Computed values

Formula	Symmetry	Case	Theory	Result
wurtzite GaN	P63mc	Ca on Ga's site, charge 0, spin 1/2, about Cs symmetry, nucleus: Ga with 4 N at 1.93 to 1.96 Å, 1.96 Å from the atom with the most spin, mean of 2 alike	r2SCAN on HSE06 geometries	⁶⁹Ga quadrupole coupling constant 17.7 MHz; Voronoi spin population of the atom -0.008 electrons
beta-Ga2O3	C2/m	calcium atom occupying a gallium lattice site neighboring a chlorine atom occupying an oxygen lattice site, charge +1, spin 1/2, on the O site with 3 Ga at a mean 1.91 Å and the Ga site with 6 O at a mean 2.00 Å, about C1 symmetry, nucleus: Ga with 6 O at 1.92 to 2.07 Å, 2.07 Å from the atom with the most spin	HSE06	⁶⁹Ga quadrupole coupling constant 15.4 MHz; electric field gradient asymmetry parameter 0.79; Voronoi spin population of the atom -0.006 electrons; net s-electron spin within the atom's projector augmented-wave sphere -0.003 electrons; site-projected net spin of p character (PAW sphere) -0.005 electrons